compound	case	theory	shortest Sc-C distance (center to ligand) [Å]	longest Sc-C distance (center to ligand) [Å]	smallest allyl-Sc-allyl angle [degrees]	largest allyl-Sc-allyl angle [degrees]
gaseous Sc(allyl)3⁺	doublet, cation of: tris(allyl)scandium	ωB97X-D3(BJ)	2.255	2.786	114	126